{"compound": "CsNa₂Bi", "space_group": "R3m, No. 160", "method": "DFT (PBEsol)", "formation energy [eV per atom]": -0.4}
{"compound": "Ta2TiO6", "space_group": "C2/m", "system": "C2/m order with 33% unlike pairs", "method": "MACE-MPA-0 (machine-learned potential)", "formation energy [eV per atom]": -2.9}